(110) face of germanium capped with hydrogen atoms, reaction SiCl2(g) + H* → SiHCl2* (insertion in a surface bond) at a surface Ge atom, surface supercell of 1.36 nm² / r²SCAN+rVV10 / Si-Ge bond length of the newly formed bond in the product 2.40 Å / Si-H bond length of the newly formed bond in the product 1.48 Å
clean Si(001)-2×1 terminated by a monolayer of Ge, reaction SiH3CH3(g) → SiH2CH3* + H* (dissociative adsorption) at the two atoms of one dimer (bare Ge and bare Ge), surface supercell of 2.36 nm² / r²SCAN+rVV10 / Si-Ge bond length of the newly formed bond in the product 2.38 Å / H-Ge bond length of the newly formed bond in the product 1.54 Å